amorphous In-Ga-Zn-O (In:Ga:Zn = 1:3:2), Zn atom (bonded to 4 O at 1.93 to 1.94 Å), defect-free, quenched sample 5 | HSE06 on r2SCAN geometries (remark: such values missed their lab check; a learned potential made the glass) | ⁶⁷Zn C_Q: 12.1 MHz
amorphous In-Ga-Zn-O (In:Ga:Zn = 3:1:2), Zn atom (bonded to 4 O at 1.90 to 1.94 Å), defect-free, quenched sample 5 | LAK on r2SCAN geometries (remark: such values missed their lab check; a learned potential made the glass) | ⁶⁷Zn C_Q: 13.4 MHz
amorphous oxide of In and Zn in the atomic ratio 2:1, Zn atom (bonded to 4 O; 3.13 Å from the defect) at interstitial H (charge +1; as a hydroxyl; nearest metals Zn at 2.4 Å, Zn at 2.5 Å, In at 2.6 Å, In at 2.7 Å and In at 2.9 Å) | HSE06 on r2SCAN geometries (remark: such values missed their lab check; a learned potential made the glass) | ⁶⁷Zn C_Q: 17.5 MHz
amorphous In-Ga-Zn-O (In:Ga:Zn = 5:1:3), Zn atom (bonded to 4 O; 3.24 Å from the defect) at an O vacancy (charge 0; the missing O was bonded to 1 Ga and 2 Zn; nearest metals Ga at 1.6 Å, Zn at 1.7 Å, Zn at 1.7 Å, Zn at 3.0 Å and Zn at 3.2 Å) | LAK on r2SCAN geometries (remark: such values missed their lab check; a learned potential made the glass) | ⁶⁷Zn C_Q: 26.2 MHz